Computed values

Calculations on C on Al's site next to a vacancy of Al in α-Al2O3 (R-3c) (charge +2, spin 2, about C1 symmetry, nucleus: O with 3 Al at 1.87 to 1.94 Å, 9.35 Å from the atom with the most spin, mean of 2 alike) with DD-PBE0 on HSE06 geometries (remark: the ground state is unsure) yield an isotropic ¹⁷O hyperfine constant A_iso of -13.6 MHz, an anisotropic part b of the ¹⁷O hyperfine interaction (A∥ = a_iso + 2b) of -31.5 MHz, a CQ(¹⁷O) of -13.9 MHz and a Voronoi atomic spin population ρ of 0.814 electrons.
With HSE, we obtain for Ta on Hf's site in HfO2 (Pca21) (charge -1, spin 1, about C1 symmetry, nucleus: O with 2 Hf at 2.08 Å and 1 Ta at 2.12 Å, 2.12 Å from the atom with the most spin) (remark: the electron may be partly the host's own) an isotropic ¹⁷O hyperfine constant A_iso of 3.96 MHz, an anisotropic part b of the ¹⁷O hyperfine interaction (A∥ = a_iso + 2b) of 1.21 MHz, a CQ(¹⁷O) of 2.05 MHz, an EFG asymmetry parameter η of 0.44, a Voronoi atomic spin population ρ of 0.068 electrons and a site-projected net spin of s character (PAW sphere) of -0.001 electrons.
With PBEsol on HSE06 geometries, we obtain for F on O's site next to Ga on Zr's site in monoclinic ZrO2 (P21/c) (charge -1, spin 1/2, on the O site with 3 Zr at a mean 2.09 Å, about C1 symmetry, nucleus: O with 3 Zr at 2.08 to 2.18 Å, 2.48 Å from the atom with the most spin) (remark: this charge is never the stable one) an isotropic ¹⁷O hyperfine constant A_iso of -29.9 MHz, an anisotropic part b of the ¹⁷O hyperfine interaction (A∥ = a_iso + 2b) of -2.54 MHz, a CQ(¹⁷O) of 0.34 MHz and a Voronoi atomic spin population ρ of 0.036 electrons.